- orthorhombic B5 Ni12 Zn1 in Immm: DFT-r2SCAN G 103 GPa, Young's modulus 269 GPa, ν 0.31, density 8.33 g cm⁻³, bulk modulus B 235 GPa, universal anisotropic index 0.11
- orthorhombic Cu1 Nb1 S3 in Pnma: DFT-r2SCAN G 26.0 GPa, Young's modulus 65.7 GPa, ν 0.26, density 4.20 g cm⁻³, bulk modulus B 44.0 GPa, universal anisotropic index 0.92
- cubic Ni2 O4 Ti1 in Fd-3m: r2SCAN+U G 74.7 GPa, Young's modulus 199 GPa, ν 0.33, density 5.23 g cm⁻³, bulk modulus B 196 GPa, universal anisotropic index 0.08
- orthorhombic Fe2 Pd1 Pt1 in Cmmm: DFT-r2SCAN G 82.4 GPa, Young's modulus 217 GPa, ν 0.32, density 12.4 g cm⁻³, bulk modulus B 199 GPa, universal anisotropic index 0.84